Simulation summary

| Formula | Symmetry | Case | Theory | Remark | Result |
|---|---|---|---|---|---|
| Co2Al2Si | P-3m1 | - | r2SCAN+rVV10 | - | formation enthalpy -0.46 eV/atom |
| VCo₂Zn | P4/mmm | +1.5% shear strain between [110] and [001] | PBEsol | without LO-TO splitting | highest-frequency Γ mode without LO–TO splitting 293 1/cm |